We ran WC on a 2D slab of SnGeSeTe and found that its theoretical band gap is 0.58 eV.